{"compound": "rhombohedral InF3 (0001)/orthorhombic YAlO3 (110) interface", "method": "r²SCAN+rVV10 with HSE06 band edges", "VBO (InF3 relative to YAlO3) [eV]": -2.54, "CBO (InF3 relative to YAlO3) [eV]": -3.46}
{"compound": "NiGe(010)/Ge(001) contact with C dopant atoms on interfacial Ge sites", "system": "at a coverage of 1.55 × 10¹⁴ atoms cm⁻²", "method": "hybrid DFT (HSE06)", "remark": "an idealized interface; the same calculation in r2SCAN failed its lab check", "energy change on moving the impurity from bulk germanium to the interface [eV]": -0.79, "segregation energy from bulk NiGe [eV]": -1.42, "ΔE for impurity transfer (bulk Ge → bulk NiGe) [eV]": 0.63}
{"compound": "crystalline Hf3AlN4 on Al2O3, with 2 interfacial O atoms per nm²", "method": "DFT (r2SCAN)", "remark": "a learned potential made the glass", "vacuum WF of the gate electrode with the dielectric removed [eV]": 4.564, "unrelaxed work of adhesion [J m-2]": 4.028}
{"compound": "interface of β-Ga1.25Al0.75O3 with β-Ga2O3, pseudomorphic on β-Al0.5Ga1.5O3(001)", "method": "a dielectric-dependent hybrid with spin–orbit coupling", "CBO (β-Ga2O3 relative to β-Ga1.25Al0.75O3) [eV]": -0.666, "computed band gap of β-Ga1.25Al0.75O3 [eV]": 5.868, "computed band gap of β-Ga2O3 [eV]": 5.150}
{"compound": "interface of LaSc0.5Al0.5O3 with SrGeO3, pseudomorphic on SrTiO3(001)", "method": "a dielectric-dependent hybrid with spin–orbit coupling", "remark": "this method failed a lab check: barrier for electrons", "CBO (SrGeO3 relative to LaSc0.5Al0.5O3) [eV]": -4.185}
{"compound": "Nb3Sb on amorphous HfO2", "method": "DFT (r2SCAN)", "remark": "a learned potential made the glass", "vacuum WF of the gate electrode with the dielectric removed [eV]": 3.891, "unrelaxed work of adhesion [J m-2]": 1.226}
{"compound": "1L GeS in contact with Bi (01-12)", "method": "r²SCAN+rVV10", "rigid work of separation [J m-2]": 0.402, "vertical distance between the monolayer and the surface [Å]": 3.172, "work function Φ of the contact [eV]": 4.143, "change in E_vac after adding the 2D layer [eV]": 0.194}
{"compound": "Ni in place of Ti at the interface of C49-TiSi2(131) on Si(111)", "system": "1.3×10¹⁴ per cm²", "method": "hybrid DFT (HSE06)", "remark": "another sort of site lies lower; a nearly equal site gives another shift; an idealized interface; the same calculation in r2SCAN failed its lab check", "interfacial interstitial energy relative to the main interface site [eV]": -0.72, "relative energy of the impurity substituting for Ti in the first C49-TiSi2 atomic layer, referenced to the main interface site [eV]": 0.00, "energy cost of moving the impurity from the main interface site to a substitutional Ti site in the bulk of C49-TiSi2 [eV]": 1.27}
{"compound": "Pnma MoO3(100) on Fm-3m SrS(100)", "method": "r²SCAN+rVV10", "work per unit area to separate the interface into two free surfaces [J m-2]": 0.45, "shortest interfacial contact distance [Å]": 2.58, "interface dipole barrier [eV]": 2.06}
{"compound": "Ta5Si3 contact on c-BN (110)", "method": "DFT (r2SCAN)", "specific interface energy γ_i [J m-2]": 4.03}
{"compound": "tetragonal AgInS2 (101)/chalcopyrite MgGeAs2 (101) interface, coincidence cell 2", "method": "hybrid DFT (HSE06)", "remark": "this method missed its lab check", "VBO (AgInS2 relative to MgGeAs2) [eV]": -0.44, "CBO (AgInS2 relative to MgGeAs2) [eV]": -0.51}
{"compound": "half-Heusler TaRuSb (110)/cubic Si (110) interface", "method": "r²SCAN+rVV10 with HSE06 band edges", "VBO (TaRuSb relative to Si) [eV]": -0.35, "CBO (TaRuSb relative to Si) [eV]": -0.22}
{"compound": "Fm-3m LuS(100) on Pmc21 AlGaN2(100) [wurtzite (11-20)]", "method": "r²SCAN+rVV10", "shortest interfacial contact distance [Å]": 2.33, "interface dipole barrier [eV]": -0.42}
{"compound": "TiAl(101) on C(0001) (graphite structure)", "method": "r²SCAN+rVV10", "interface distance d_int [Å]": 2.32}
{"compound": "P63mc BeO(11-20) on Fm-3m ZrN(100)", "method": "r²SCAN+rVV10", "remark": "this method missed its lab check", "static relative permittivity of the film normal to the interface": 6.69}
{"compound": "bilayer with PtTeSe on top of HfSeS", "method": "r²SCAN+rVV10 with HSE06 band edges", "CBO (PtTeSe relative to HfSeS) [eV]": 0.193}
{"compound": "WSi2 on Si(001), with segregated Ba", "method": "DFT (r2SCAN)", "specific interface energy γ_i [J m-2]": 1.61}
{"compound": "orthorhombic KAs (001)/trirutile MgSb2O6 (100) interface", "method": "r²SCAN+rVV10", "work per unit area to separate the interface into two free surfaces [J m-2]": 0.89, "shortest interfacial contact distance [Å]": 2.47, "interface dipole barrier [eV]": -4.01}
{"compound": "largely disordered MgSc on HfO2, with 4.5 interfacial O atoms per nm²", "method": "DFT (r2SCAN)", "remark": "a learned potential made the glass", "vacuum WF of the gate electrode with the dielectric removed [eV]": 3.377}
{"compound": "largely disordered IrZr on amorphous HfO2 with 4.5 O/nm² between them", "method": "DFT (r2SCAN)", "remark": "a learned potential made the glass; this method failed its lab check", "EWF [eV]": 3.900}
{"compound": "interface between LaNbO4 and Si", "method": "r²SCAN with hybrid band edges", "remark": "a learned potential made the glass; this method failed its lab check", "electron injection barrier [eV]": 1.068, "hole injection barrier [eV]": 3.179}
{"compound": "Zr3Si2 contact on Si (100), with interfacial La", "method": "DFT (r2SCAN)", "specific interface energy γ_i [J m-2]": 0.56}
{"compound": "cubic YPt3 (111)/tetragonal Ta2Si (112) interface", "method": "r²SCAN+rVV10", "work per unit area to separate the interface into two free surfaces [J m-2]": 4.13, "shortest interfacial contact distance [Å]": 2.48, "work function of YPt3 minus that of Ta2Si [eV]": 0.28}
{"compound": "SiO2/3C-SiC (100) interface, slab 1 of 3", "method": "r²SCAN+rVV10", "remark": "not checked against measurements", "static relative permittivity of the film normal to the interface": 3.79}